Calculated properties

Task: estimate the r2SCAN meta-GGA result for interstitial H in amorphous InGaZnO4 of low density (5.24 g/cm³) (charge +1, as a hydroxyl whose O is bonded to Ga at 1.89 Å, Zn at 2.02 Å, with the next O 2.14 Å from H) (remark: a learned potential made the glass; this method's wavenumbers just missed their lab check).
Answer: calculated harmonic O-H stretch frequency 3598 cm⁻¹, length of the O–H bond 0.973 Å and net atomic charge of H from Bader analysis 0.59 e

Q: What does r2SCAN meta-GGA give for interstitial H in non-crystalline Ga-Zn oxide of metal ratio Ga:Zn = 5:1 (-1 charge state, Ga–OH–Zn hydroxyl, d(Ga–O) = 1.92 Å, d(Zn–O) = 2.04 Å, d(H···O) = 2.45 Å to the next O) (remark: a learned potential made the glass; this method's wavenumbers just missed their lab check)?
A: The calculated harmonic O-H stretch frequency is 3761 cm⁻¹, the length of the O–H bond is 0.963 Å and the net atomic charge of H from Bader analysis is 0.54 e.